amorphous In-Ga-Zn oxide (In:Ga:Zn = 1:4:1), O atom (bonded to 3 Ga; 2.86 Å from the defect) at interstitial H (charge +1; as a hydroxyl; nearest metals Ga at 2.5 Å, Ga at 2.6 Å, Ga at 2.6 Å, Ga at 3.1 Å and Ga at 3.2 Å) by r2SCAN (remark: such values missed their lab check; a learned potential made the glass) => ¹⁷O quadrupole coupling constant (C_Q) 5.81 MHz, EFG asymmetry parameter η 0.29
a-InZnO (In:Zn = 1:1), Zn atom (bonded to 4 O at 1.95 to 2.07 Å) (the lower in coupling of 2 such), quenched sample no. 5, free of defects by r2SCAN with semicore states (remark: such values missed their lab check; a learned potential made the glass) => ⁶⁷Zn quadrupole coupling C_Q (eQV_zz/h) -23.8 MHz
monoclinic HfO2 (P2_1/c), Sn–Mg complex (Sn_Hf–Mg_Hf), charge -1, spin 1/2, about C1 symmetry, nucleus: O with 3 Hf at 2.03 to 2.16 Å, 2.81 Å from the atom with the most spin by r2SCAN on HSE06 geometries (remark: this charge is never the stable one) => ¹⁷O nuclear quadrupole coupling e²Qq/h -1.15 MHz, spin density integrated over the atom's Voronoi cell 0.050 electrons
gaseous YOBr, name: bromooxoyttrium by G0W0@ωB97X-D3(BJ)//ωB97X-D3(BJ) (remark: not checked against measurements) => electron binding energy of occupied level 1, numbered downward from the highest with degenerate levels taken together 9.3 eV, electron binding energy of occupied level 2, numbered downward from the highest with degenerate levels taken together 9.9 eV, electron binding energy of occupied level 3, numbered downward from the highest with degenerate levels taken together 10.0 eV, electron binding energy of occupied level 4, numbered downward from the highest with degenerate levels taken together 10.2 eV, electron binding energy of occupied level 5, numbered downward from the highest with degenerate levels taken together 10.3 eV, electron binding energy of occupied level 6, numbered downward from the highest with degenerate levels taken together 10.9 eV
a single B adatom on Rh(100) by PBEsol (remark: not checked against measurements) => adatom binding energy relative to the free atom (negative = bound) -8.037 eV
SiO2 on the polar faces of GaN, Ga atom (bonded to 3 N at 1.87 to 1.89 Å; 3.2 Å from the defect's centre; 1.1 Å into the GaN from the interface at the Ga face (0001) of GaN) at an O vacancy with added H (charge +1; 0.9 Å into the amorphous SiO2 from the interface at the Ga face (0001) of GaN) in a stack by PBEsol ΔSCF on HSE06 geometries (remark: atoms' shifts narrowly missed their lab check; one small model of the interface) => shift in the gallium 2p core-electron binding energy from its mean inside the pristine GaN 1.32 eV, initial-state component of the Ga 2p binding-energy shift, referenced to the average peak position inside the pristine GaN 1.30 eV, final-state contribution to the Ga 2p binding-energy shift relative to the mean line inside defect-free GaN 0.02 eV
added sulfur atom in amorphous Ti42Si8N50, in one cell, at the highest saddle of the easiest endless path, with nearby atoms Ti 2.36, Ti 2.54, N 2.55, Ti 2.56, N 2.64, Ti 2.67, Ti 2.74, Ti 2.98 Å away, without zero-point energy by RPBE on rescaled r2SCAN geometries (remark: not checked against measurements; the glass itself settled at a site, which makes this unsure; a most stable site has a host atom moved to another place, and a lower one may have been missed; for H in metallic glasses such barriers are mostly above the measured ones; a learned potential made the glass) => activation energy for diffusion 4.64 eV
amorphous In-Ga-Zn oxide (In:Ga:Zn = 2:1:3), In atom (bonded to 5 O; 3.51 Å from the defect) at interstitial H (charge -1; as a hydroxyl; nearest metals Zn at 2.3 Å, Zn at 2.3 Å, Zn at 2.5 Å, Zn at 2.6 Å and Zn at 2.8 Å) by LAK on r2SCAN geometries (remark: such values missed their lab check, which had only other elements; a learned potential made the glass; metals trap two of the electrons, and in HSE06 such forms are almost never as stable as charge +1; includes a lasting rearrangement of the glass) => ¹¹⁵In nuclear quadrupole coupling constant (C_Q) 209 MHz
alpha-quartz SiO2 (P3_221), H–C complex (H_i–C_Si), N↑ − N↓ equivalent to 0 μB at q = +1 and 1 μB at q = 0, higher-lying local minimum at q = 0 by r2SCAN (remark: one charge is never the lowest (negative U); such energies were too low in their lab check) => vertical emission energy for radiative electron capture at charge state +1 0.43 eV, E_abs for electron photoemission to the conduction band from q = 0 (vertical) 5.05 eV, Eem^vert (h⁺ capture, initial q = 0) 1.56 eV, vertical absorption energy for exciting a valence band electron to the defect at charge +1 6.18 eV
protonolysis reaction Al(CH3)3 + (CH3)2NNH2 → Al(CH3N(CH3)NH)(CH3)2 + CH4 in the gas phase by transition-state theory with Eckart tunneling on PW6B95-D3(BJ)//ωB97X-D3(BJ) (remark: the same calculation in ωB97M-V missed its lab check on rates) => common logarithm of the high-pressure limiting rate coefficient in cm³ molecule⁻¹ s⁻¹ at 100 °C -16.9, common logarithm of the high-pressure limiting rate coefficient in cm³ molecule⁻¹ s⁻¹ at 200 °C -16.5, common logarithm of the high-pressure limiting rate coefficient in cm³ molecule⁻¹ s⁻¹ at 300 °C -16.3, common logarithm of the high-pressure limiting rate coefficient in cm³ molecule⁻¹ s⁻¹ at 400 °C -16.0
wurtzite AlN (P63mc), C on N's site next to Zn on Al's site, in its lowest form at each charge by r2SCAN (remark: the spin is unsure; not checked against measurements) => charge-state transition level (0/−) referenced to the VBM 1.08 eV, d(ET − EV)/dp, 0/-1 level 5 meV/GPa, pressure coefficient of the energy separation from the (0/-1) level up to the CBM 37 meV/GPa
a-InGaO (In:Ga = 3:1), Ga atom (bonded to 4 O; 3.95 Å from the defect) at interstitial H (charge -1; as H on metal; nearest metals In at 1.8 Å, In at 1.9 Å, Ga at 2.8 Å, In at 3.1 Å and In at 3.4 Å) by r2SCAN (remark: such values missed their lab check; a learned potential made the glass; usually not the lowest form at this charge) => C_Q(⁷¹Ga) 22.4 MHz, EFG asymmetry parameter η 0.15
first-order saddle point on the gas-phase protolysis pathway from Mo(CH3O)Cl4 + CH3OH to Mo(CH3O)2Cl3 + HCl, on the doublet potential energy surface by ωB97X-D3(BJ) => unsigned imaginary frequency νi 653 cm-1, sum of Hirshfeld charges on the atoms of the first reactant -0.04 e, fragment spin population of reactant 1 0.99
fivefold site on the (100) surface of ScF3, reaction Sc* + 3 F* + 3 Htfac(g) → Sc vacancy + Sc(tfac)3(g) + 3 HF(g) (tfac = trifluoroacetylacetonate) at a top Sc atom (originally bonded to 5 F), A = 1.62 nm² per surface cell by ωB97M-V//r2SCAN+rVV10 (remark: r2SCAN+rVV10 missed its lab check on which materials etch; includes a rearrangement of the surface; the vacancy's form may be peculiar to r2SCAN+rVV10) => ΔE_rxn per atom removed (overall reaction) 3.78 eV
a-InGaZnO (In:Ga:Zn = 2:3:1), In atom (neighbours O at 2.08, 2.11, 2.16, 2.40 and 2.60 Å; H at 1.80 Å; nearest metal Zn at 3.05 Å; 1.8 Å from the defect) at interstitial H (charge -1; as H on metal; nearest metals In at 1.8 Å, Zn at 1.9 Å, Ga at 2.3 Å, In at 2.6 Å and In at 3.5 Å) by HSE06 ΔSCF on r2SCAN geometries (remark: not checked against measurements; a learned potential made the glass; usually not the lowest form at this charge; includes a lasting rearrangement of the glass; without the cell's charged background, about 0.2 eV higher per unit of positive charge) => In 3d XPS binding energy shift vs. the mean over In atoms in the defect-free film 0.14 eV
monoclinic ZrO2 (P2_1/c), N-on-O substitution (N_O), on O bonded to 3 Zr at 2.09 Å on average, magnetization 1 μB per cell at charge +4 and 0 μB per cell at charge +3, not the lowest-energy form at charge +4 by HISS (remark: it has rearranged away from the named sites; one charge is never the lowest (negative U); the spin is unsure; this method missed its lab check) => charge-state transition level (4+/3+) referenced to the VBM 1.97 eV, charge-state transition level (4+/3+) under the CBM 4.17 eV
clean Si(111)-2×2 with adatoms, gain peak (mostly the symmetric Sn-H stretch of SnH3 bonded to Si) in the infrared difference spectrum (after less before, reacting groups only, field normal to the surface, 20 cm-1 line width) of the step SnH4(g) → SnH3* + H* (at an adatom and the nearest rest atom (bare Si and bare Si)), 1.5 nm² cell by r2SCAN+rVV10 (remark: not checked against measurements; the product may have lower forms) => increase in IIR per cell, reported as one line of the same peak amplitude 41 km/mol
the reaction BF* → B* + F* on Ir(100) by RPBE//rev-vdW-DF2 (remark: not checked against measurements) => reaction energy E_rxn, non-interacting separate adsorbates 1.34 eV
surface-fluorinated bixbyite Y2O3(111) (3.1 F_br/nm²), surface Y atom (bonded to 5 O, and to F of the adsorbate; 1.5 Å below the adsorbate-free surface's top heavy atom) beside reacted hexafluoroacetylacetone (enol) (split into C5HF6O2 (on Y) and H (on O)), θ = 0.52 nm⁻² by HSE06 ΔSCF on r2SCAN+rVV10 geometries (remark: its lab check passed, but had no case like this; other products may be lower; less sure for a transition metal in a compound) => Y 3d5/2 core-level shift with respect to the substrate line 0.44 eV
reaction Ru(cymene)(tmm)* → Ru(tmm)* + cymene* on Ru(0001) precovered with 7.5 NH per nm², 1.59 nm² cell, cymene: p-cymene, tmm: trimethylenemethane by RPBE//rev-vdW-DF2 (remark: the layer has a lower arrangement that the search missed; the path may rise further; only an estimate, as no saddle converged; the reactant is unbound in this method, so this means little) => activation energy from the adsorbed reactant 0.67 eV
hexagonal BN, Si–O complex (Si_B–O_N), at the measured lattice, charge -2, atom: O with 2 B at 1.35 to 1.52 Å, part of the defect by r2SCAN ΔSCF (remark: such values missed their lab check) => O 1s binding energy minus that of oxygen substituting for nitrogen in charge state +1 -7.05 eV, initial-state contribution to the O 1s core-level shift relative to substitutional O on the N site in charge state +1 -6.73 eV, final-state relaxation contribution to the O 1s BE shift (reference: O on the N sublattice at charge +1) -0.32 eV
BH3* → BH2* + H* on Cp-precovered Mo(110) (2.3 Cp/nm²), lateral cell area: 1.75 nm² by RPBE//rev-vdW-DF2 (remark: not checked against measurements) => reaction energy E_rxn, non-interacting separate adsorbates -0.05 eV
β-Si3N4 (0001) facet functionalized with OH at 6.0/nm² and NH at 6.0/nm², F atom (bonded to Mo; accepting 2 H bonds from N) of intact adsorbed MoF6, θ = 0.67 nm⁻² by r2SCAN ΔSCF on r2SCAN+rVV10 geometries (remark: its lab check passed, but had no case like this; the surface is metastable, as it has a lower form; a bond of the surface opens; less sure, as electrons probably drifted into a level that the hole pulls down) => F 1s BE (vs. E_vac of the adsorbate-free surface, one-point calibration to experiment) 689.65 eV
W_Ga near the a-Al2O3/a-InGaZnO4 interface, 0.6 Å deep in the a-InGaZnO4 layer measured from interface 2, bonded to 5 O by HISS (remark: one site in one model; not converged with the cell's size; an unsure charge correction) => effective correlation energy U_eff at charge state +2 0.66 eV, effective correlation energy U_eff at charge state +1 -0.31 eV
HfZrO4 (Pc), Y–C complex (Y_Hf–C_O), polar orthorhombic phase, Hf and Zr in alternate (001) planes, charge 0, spin 1/2, on the O site with 2 Hf and 2 Zr at a mean 2.19 Å, about C1 symmetry, nucleus: Y with 7 O at 2.16 to 3.02 Å and 1 C at 2.61 Å, part of the defect, 2.61 Å from the atom with the most spin by PBEsol on HSE06 geometries (remark: this charge is never the stable one) => spin density integrated over the atom's Voronoi cell 0.028 electrons
bare amorphous Al2O3, Cl atom (bonded to Zr, and to Al of the surface; one of 2 alike) of intact adsorbed ZrCl4, coverage 0.90 per nm² by r2SCAN+rVV10 (remark: one small patch, and a learned potential made the glass; at best metastable, as a reacted form is lower) => Cl–Zr bond length 2.60 Å, interatomic distance of the Cl-Al bond (adsorbate to substrate) 2.33 Å, height relative to the topmost heavy atom of the surface before adsorption 1.3 Å
second transition state for aqueous OH⁻ cleaving the Ge-Ge bond of the Ge model cluster Ge(OH)F2-GeH3, 3 further explicit waters, etchant at 1 mol/L, associative path; at this point: Ge-Ge breaks by B3LYP-D4/C-PCM => Ge–Ge distance to the leaving group 3.556 Å, imag. freq. (abs. value) 75 cm-1
O vacancy near the interface of amorphous SiO2 on single-layer MoS2, 8.0 Å into the amorphous SiO2 from interface 1, total charge 0, reaction: Si-Si + H2O → Si-OH + H-Si by HSE06+D3(BJ) + transition-state theory with a kT/h prefactor (remark: one path at one site in one model; may include a change elsewhere in the stack; not checked against measurements) => log₁₀ of the forward reaction rate (s⁻¹) including zero-point energy at 125 °C 2.0, log₁₀ of the forward reaction rate (s⁻¹) including zero-point energy at 400 °C 6.7, log10 k_−1 (k_−1 in s⁻¹, reverse step, ZPE-corrected) at 125 °C -24.7, log10 k_−1 (k_−1 in s⁻¹, reverse step, ZPE-corrected) at 400 °C -9.1
a-GaZnO (Ga:Zn = 1:2), O atom (bonded to 1 Ga and 2 Zn; to 1 Ga and 3 Zn without the defect; 3.89 Å from the defect) at an O vacancy (charge 0; the missing O was bonded to 4 Zn; nearest metals Zn at 1.7 Å, Zn at 1.8 Å, Zn at 2.0 Å, Zn at 3.1 Å and Zn at 3.3 Å) by LAK on r2SCAN geometries (remark: such values missed their lab check; a learned potential made the glass) => ¹⁷O quadrupole coupling constant (C_Q) 3.95 MHz
dangling bond of Ge3≡Ge• type near the Ge(001)/SiO2 interface, 1.1 Å into the Ge from interface 2, total charge 0, reaction: Ge• + HF → Ge-F + H by r2SCAN + harmonic transition-state theory (remark: one path at one site in one model; a route with other bond changes is lower; only H's modes are counted; no tunnelling; not checked against measurements) => deuterium kinetic isotope effect (kH/kD) on the forward rate constant at 125 °C 7.6, deuterium kinetic isotope effect (kH/kD) on the forward rate constant at 400 °C 3.2, KIE (kH/kD) of the reverse reaction at 125 °C 1.4, KIE (kH/kD) of the reverse reaction at 400 °C 1.4
V_O–N complex near the a-SiO2/a-InGaZnO4 interface, 6.3 Å deep in a-InGaZnO4, measured from interface 2 by r2SCAN (remark: one site in one model; an unsure charge correction; a lower structure may be missing; includes a wider rearrangement of the stack; its depth differs with its charge; not checked against measurements) => energy released on binding a free N atom, with the Fermi level at the valence-band maximum of amorphous InGaZnO4 5.02 eV, binding energy Eb referenced to an isolated N atom, positive for a bound state, for the Fermi level at the middle of the amorphous InGaZnO4 band gap 2.86 eV
hexagonal TaN (P-6m2), decohesion at a (10-10) layer of silicon atoms substituting for tantalum, WC-type structure, 2.95 Si per nm² or 1 per 4 primitive cells of the plane, charge-neutral cell, cleaved between atomic planes 1.70 Å apart into N- and Ta-terminated sides, with Si on the relaxed Ta-terminated side by r2SCAN (remark: r2SCAN probably overstates the clean faces' magnetism) => QTAIM atomic charge q(Si) 1.77 e, minimum Si-N distance 2.022 Å, vertical position of Si with respect to the outermost host atom (positive outward) -0.51 Å